DFT results

Compound & Case & Theory & Net spin on the atom (in its Voronoi cell) [electrons] \\
\hline
c-Si & Fe_i, charge +1, spin 3/2, about C3v symmetry, nucleus: Si with 4 Si at 2.35 to 2.39 Å and 1 Fe at 2.78 Å, 2.78 Å from the atom with the most spin, mean of 3 alike & DD-PBE0 on HSE06 geometries & -0.012 \\